| Compound | Symmetry | Case | Theory | Remark | Result | experimental value |
|---|---|---|---|---|---|---|
| MgP4 | P21/c | temperature: 300, grain: 20, mass of: Mg, mass: 112.4 | Boltzmann equation in the hybrid HSE06, with Mg's mass set to 112.4 | - | κ_C/(κ_P + κ_C) at room temperature (phonon BTE, HSE06, mass substitution on one element) 1.71 %; 4ph share of the total scattering rate of heat-carrying phonons at room temperature (HSE06 phonon BTE, mass substitution on one element) 12.6 %; κ_L-weighted median phonon MFP at room temperature (HSE06 BTE, one element's atomic mass modified) 98.4 nm; κ_lat(300 K) along the a axis from the BTE with HSE06 force constants and mass substitution on one element 4.19 W/m·K; lattice thermal conductivity along the b axis at room temperature from the Boltzmann transport equation in HSE06 with the atomic mass of one element changed 5.02 W/m·K; lattice thermal conductivity along the c axis at room temperature (BTE, HSE06) with the atomic mass of one element altered 5.20 W/m·K | - |
| calcite-type gallium borate | - | - | r2SCANh | without LO-TO splitting | highest phonon wavenumber at q = 0 (without LO–TO splitting) 1267 cm⁻¹ | - |
| In7Te | Fm-3m, No. 225 | (100) face | r2SCAN+rVV10 | - | specific surface energy 0.5 J m-2 | - |
| AuScO2 | R-3m | - | r2SCAN | - | lattice contribution to the thermal conductivity at room temperature, maximized over direction (Boltzmann equation, r2SCAN functional) 20.49 W/m·K; κ_L(isotopically pure)/κ_L(natural) − 1 (r2SCAN, 300 K) 0.04 % | - |
| K4NaNb5O15 | Pm | (105) surface | r2SCAN | - | specific surface energy 0.8 J m-2 | - |
| Bi2OS2 | P4/nmm, No. 129 | - | r2SCAN+rVV10 | - | lattice contribution to the thermal conductivity at room temperature, maximized over direction (Boltzmann equation, r2SCAN functional) 3.89 W/m·K | - |
| ZnAlON | Pca21, No. 29 | - | HSEsol | - | calculated direct band gap 3.69 eV; density 4.70 g cm⁻³; decomposition energy ΔE_d (compound minus competing phases) 6 meV atom⁻¹ | - |
| Zn3Al2Te6 | C2, No. 5 | - | r2SCAN | - | bulk modulus 40 GPa | - |
| Zn3Te2Se | Cc, No. 9 | - | r2SCAN | - | lattice thermal conductivity κ_a at room temperature from r2SCAN BTE calculations 10.84 W/m·K; κ_lat,b (300 K, BTE, r2SCAN) 9.80 W/m·K; lattice thermal conductivity κ_L in the c direction at room temperature from the phonon BTE with the r2SCAN functional 10.91 W/m·K; phonon MFP at 50% of cumulative κ_L at room temperature from the Boltzmann transport equation with r2SCAN 147.6 nm; isotopically pure average lattice thermal conductivity at room temperature (r2SCAN, BTE) 10.80 W/m·K; relative weight of four-phonon processes in the scattering of heat-conducting phonons at room temperature (r2SCAN Boltzmann transport) 14.5 % | - |
| Ag4CdIn | F-43m, No. 216 | - | r2SCAN, with independent particles | - | extinction coefficient k of the film at 365 nm 2.52; Re(ñ) of the film at 365 nm 0.76 | - |
| Ti2Co3Sn2 | P-4m2, No. 115 | - | r2SCAN | - | density 7.93 g cm⁻³; decomposition energy ΔE_d (compound minus competing phases) 34 meV atom⁻¹; cohesive energy E_c 4.63 eV/atom; total DOS at the Fermi energy 0.61 per eV per atom | - |
| BaLaRh4 | F-43m, No. 216 | - | phonons alone in r2SCAN, at 300 K | - | r2SCAN electron mean free path at room temperature, including any spin-orbit correction 4.3 nm; ρ_ph(300 K) 36.86 uOhm cm | - |
| YF3 | P-3c1 | - | r2SCAN0, of the electrons alone, at long wavelengths | - | birefringence δ 0.009; n 1.575 | YF3 (Pnma): refractive index 1.46 (at 2500 nm) |
| In3Te2 | R-3m, No. 166 | - | r2SCAN+rVV10 | - | bulk modulus 37 GPa | - |
| ZnAlAsS | R3m, No. 160 | temperature: 300, mass of: Zn, mass: 170.0 | Boltzmann equation in r2SCAN, with Zn's mass set to 170 | - | share of κ_lat due to interband phonon tunnelling at room temperature (r2SCAN, Boltzmann equation, mass substitution on one element) 0.00 %; four-phonon contribution to the total scattering rate of heat-carrying phonons at room temperature with one element's mass modified (BTE, r2SCAN) 11.0 %; phonon mean free path at 50% cumulative lattice thermal conductivity at room temperature (BTE, r2SCAN, one element's mass changed) 77.2 nm; r2SCAN phonon thermal conductivity in the a direction at room temperature from Boltzmann transport theory with one element's mass artificially altered 13.59 W/m·K; b-direction κ_ph at room temperature from the Peierls–Boltzmann equation at the r²SCAN level, with one element assigned a different atomic mass 13.59 W/m·K; c-axis lattice thermal conductivity at room temperature from the Boltzmann transport equation in r2SCAN with the atomic mass of one element altered 9.61 W/m·K | - |
| BaAs8 | P-1, No. 2 | - | r2SCAN | - | shear modulus μ 18 GPa; elastic modulus 46 GPa | - |